Simulation summary

Formula; Symmetry; Case; Method; Remark; Result
α-quartz silica; -; B_Si–F_O, charge 0, atom: F with 1 Si at 1.59 Å, part of the defect; HSE06 ΔSCF on r2SCAN geometries; such values missed their lab check, which had only other elements; F 1s binding energy minus that of fluorine substituting for oxygen in charge state +1 -3.65 eV
amorphous HfO2 surface at a coverage of 6.7 OH per nm²; -; "F atom (bonded to Si; accepting an H bond from O; one of 2 alike) of intact adsorbed SiF4, coverage 0.84 per nm²"; r2SCAN ΔSCF on r2SCAN+rVV10 geometries; "not checked against measurements; one small patch, and a learned potential made the glass"; "F 1s binding energy shift relative to F bonded to Si in gas-phase SiF4 -4.65 eV; F 1s XPS shift due to initial-state effects, relative to Si-bound F in SiF4 vapor -2.90 eV; final-state component ΔE_final of the F 1s shift from F bonded to Si in SiF4 gas -1.75 eV"
Si(100)-(2×1), with one NH2 and one H on each dimer, and every NH2 on the same side of the row; -; "F atom (bonded to Si of the surface; one of 2 alike) of reacted F2 (split into 2 × F (on Si)), coverage 0.85 per nm²"; PBEsol ΔSCF on r2SCAN+rVV10 geometries; "not checked against measurements; other products may be lower"; F 1s core-electron binding energy shift (ΔCEBE) relative to F bound to F in an isolated F2 molecule -7.00 eV
hydroxylated anatase TiO2(001) at a terminal OH coverage of 4.7 nm⁻²; -; "F atom (in F5Mo; bonded to Mo, and to Ti of the surface; F-Mo 1.99 Å, F-surface Ti 2.12 Å) of reacted MoF6 (split into F5MoO (with O from the slab, on Ti) and F (on Ti)), coverage 0.78 per nm²"; PBEsol ΔSCF on r2SCAN+rVV10 geometries; "not checked against measurements; the real surface's full reconstruction is left out; other products may be lower"; F 1s binding energy shift relative to F bonded to Mo in gas-phase MoF6 -1.66 eV
O-terminated TiN(111) (1 ML of O on the sites of the next N layer, with H on one third of the O atoms); -; "F atom (bonded to Ti of the surface; accepting an H bond from O) of reacted NF3 (split into F2N (on Ti) and F (on Ti)), coverage 1.08 per nm²"; PBEsol ΔSCF on r2SCAN+rVV10 geometries; "not checked against measurements; an idealized termination; other products may be lower"; F 1s BE shift (after adding the work function of the surface without adsorbates, reference: F attached to N in NF3 vapor) -6.68 eV
clean InP(110) slab; -; F atom (bonded to P of the surface) of reacted XeF2 (split into Xe (with no bond to the surface), F (on P) and F (on In)), coverage 0.68 per nm²; PBEsol ΔSCF on r2SCAN+rVV10 geometries; "not checked against measurements; other products may be lower"; F 1s binding energy shift relative to F bonded to Xe in gas-phase XeF2 -0.76 eV
adsorbate-free Ru (0001) facet; -; "F atom (in F3W; bonded to W, and to Ru of the surface; one of 2 alike) of the adsorbed product of the step WF4* → WF3* + F* (earlier: WF6 dissociates at its bond to F, then the fragment gives F to the face), coverage 0.99 per nm²"; PBEsol ΔSCF on r2SCAN+rVV10 geometries; "not checked against measurements; the product may have lower forms"; F 1s BE shift (after adding the work function of the surface without adsorbates, reference: F attached to W in WF6 vapor) -3.96 eV
α-alumina; R-3c; F_O–Ga_Al, charge -1, atom: F with 3 Al at 1.77 to 2.05 Å, 1 O at 2.21 Å and 1 Ga at 2.31 Å, part of the defect; r2SCAN ΔSCF; such values missed their lab check, which had only other elements; "F 1s binding energy minus that of fluorine substituting for oxygen in charge state +1 -1.99 eV; initial-state contribution to the F 1s core-level shift relative to substitutional F on the O site in charge state +1 -1.92 eV; core-hole screening contribution to the F 1s binding-energy shift with respect to substitutional F_O with charge +1 -0.07 eV"
β-Si3N4 (0001) facet functionalized with NH2 at 6.0/nm² and NH at 6.0/nm²; -; "F atom (bonded to W; one of 6 alike) of intact adsorbed WF6, coverage 0.67 per nm²"; PBEsol ΔSCF on r2SCAN+rVV10 geometries; "not checked against measurements; less sure, as electrons probably drifted into a level that the hole pulls down"; F 1s binding energy shift relative to F bonded to W in gas-phase WF6 -3.76 eV
uncovered, distorted (100) face of TaN in its cubic phase; -; "F atom (bonded to Ta of the surface; one of 3 alike) of reacted ClF3 (split into Cl (on Ta) and 3 × F (on Ta)), coverage 0.65 per nm²"; PBEsol ΔSCF on r2SCAN+rVV10 geometries; "not checked against measurements; the thin slab distorts; the surface is metastable, as it has a lower form; the slab is probably too thin, so it may be 0.4 eV off; other products may be lower"; core-level shift (CLS) of F 1s, after addition of the surface's pre-adsorption work function, with respect to the mean over the distinct F atoms bound to Cl in the free ClF3 molecule -5.45 eV
orthorhombic disilicon dinitride oxide (Si2N2O); Cmc21; F_O, charge -1, atom: F with 1 Si at 1.77 Å, part of the defect; r2SCAN ΔSCF; such values missed their lab check, which had only other elements; "F 1s binding energy minus that of fluorine substituting for oxygen in charge state +1 -5.83 eV; initial-state contribution to the F 1s core-level shift relative to substitutional F on the O site in charge state +1 -5.42 eV; core-hole screening contribution to the F 1s binding-energy shift with respect to substitutional F_O with charge +1 -0.41 eV"
4H-SiC; P63mc; F on C's site next to N on C's site, 4H polytype, charge 0, on the C site with 4 Si at 1.89 Å and the C site with 4 Si at 1.88 to 1.90 Å, atom: F with 2 Si at 1.64 to 1.98 Å, part of the defect; r2SCAN ΔSCF; such values missed their lab check, which had only other elements; "F 1s binding energy minus that of fluorine substituting for carbon in charge state +1 -1.09 eV; initial-state contribution to the F 1s core-level shift relative to substitutional F on the C site in charge state +1 -1.15 eV; core-hole screening contribution to the F 1s binding-energy shift with respect to substitutional F_C with charge +1 0.06 eV"
zinc-blende SiGe; F-43m; interstitial F next to interstitial H, an ordered alloy, charge 0, atom: F with 1 Si at 1.71 Å, part of the defect; PBEsol ΔSCF on r2SCAN geometries; "such values missed their lab check, which had only other elements; one k-point can split like atoms by about 0.3 eV"; F 1s core-level shift with respect to the fluorine interstitial in the -1 charge state 1.30 eV
adsorbate-free Rh (111) facet; -; "F atom (bonded to C; one of 6 alike) of intact adsorbed hexafluoroacetylacetone (enol), coverage 1.01 per nm²"; PBEsol ΔSCF on r2SCAN+rVV10 geometries; not checked against measurements; core-level F 1s binding-energy shift (relative to F bonded to C in gaseous Hhfac, 1.32 Å from its heavy neighbour, after adding the adsorbate-free surface's work function) -2.21 eV
bare amorphous InGaZnO4; -; "F atom (bonded to Ga of the surface; F-surface Ga 1.86 Å) of reacted NF3 (split into NO (with O from the slab, on O), F (on In and Zn) and 2 × F (on Ga)), coverage 0.86 per nm²"; HSE06 ΔSCF on r2SCAN+rVV10 geometries; "not checked against measurements; one small patch, and a learned potential made the glass; other products may be lower"; F 1s binding energy shift relative to F bonded to N in gas-phase NF3 -4.73 eV
adsorbate-free W (110) facet; -; "F atom (bonded to Mo; one of 3 alike) of intact adsorbed MoF6, coverage 0.88 per nm²"; RPBE ΔSCF on r2SCAN+rVV10 geometries; "not checked against measurements; partly dissociated, with a bond stretched by over 18%; at best metastable, as a reacted form is lower"; F 1s BE shift (after adding the work function of the surface without adsorbates, reference: F attached to Mo in MoF6 vapor) -4.82 eV